DFT results

At the r2SCAN with a full core hole level, an O atom (of a hydroxyl; neighbours Ga at 1.97 Å (which has 4 O), In at 2.14 Å (5 O), Zn at 2.47 Å (4 O); H at 0.981 Å; 0.98 Å from the defect) at interstitial H (charge +1; as a hydroxyl; nearest metals Ga at 2.4 Å, In at 2.7 Å, Zn at 2.9 Å, In at 2.9 Å and Zn at 3.2 Å) in amorphous InGaZnO4 of low density (4.75 g/cm³) (1 eV broadening, energy scale calibrated to ZnO's measured peak) (remark: not checked against measurements; a learned potential made the glass) shows a peak cross-section of the O K-edge absorption (the only peak) of 1.99 Mb.
At the r2SCAN with a full core hole level, an O atom (neighbours Ga at 1.80 Å (which has 4 O), In at 2.05 Å (6 O), In at 2.16 Å (6 O); 2.2 Å from the defect) at an O vacancy (charge +2; the missing O was bonded to 1 In and 2 Ga; nearest metals Ga at 2.3 Å, In at 2.5 Å, Ga at 2.6 Å, In at 3.1 Å and In at 3.6 Å) in non-crystalline In–Ga–Zn oxide with [In]:[Ga]:[Zn] = 2:1:1 (spectral broadening 1 eV, measured ZnO peak used as the energy calibration standard) (remark: not checked against measurements; a learned potential made the glass) shows a peak cross-section of the O K-edge absorption (1st of 2 peaks) of 1.08 Mb and a peak cross-section of the O K-edge absorption (2nd of 2 peaks) of 0.36 Mb.
According to r2SCAN with half a core hole, an O atom (of a hydroxyl; neighbours In at 2.11 Å (which has 6 O), In at 2.29 Å (6 O), In at 2.38 Å (6 O); H at 0.980 Å; 0.98 Å from the defect) at interstitial H (charge +1; as a hydroxyl; nearest metals In at 2.4 Å, In at 2.6 Å, In at 2.7 Å, Ga at 2.8 Å and Ga at 2.8 Å) in non-crystalline In–Ga–Zn oxide with [In]:[Ga]:[Zn] = 4:1:1 (spectral broadening 1 eV, measured ZnO peak used as the energy calibration standard) (remark: not checked against measurements; a learned potential made the glass; includes a lasting rearrangement of the glass) has a peak cross-section of the O K-edge absorption (1st of 2 peaks) of 0.70 Mb and a peak cross-section of the O K-edge absorption (2nd of 2 peaks) of 1.52 Mb.
According to LAK with a full core hole on r2SCAN geometries, an O atom (neighbours Ga at 1.84 Å (which has 4 O), Ga at 1.85 Å (4 O), Zn at 1.98 Å (4 O)) in amorphous ternary oxide containing gallium and zinc in a mole ratio of 1 to 1 (pristine structure from quench run 1, 1 eV line broadening, absolute energy scale set by the measured peak of ZnO) (remark: not checked against measurements; a learned potential made the glass) has a peak cross-section of the O K-edge absorption (1st of 3 peaks) of 1.22 Mb, a peak cross-section of the O K-edge absorption (2nd of 3 peaks) of 0.85 Mb and a peak cross-section of the O K-edge absorption (3rd of 3 peaks) of 0.45 Mb.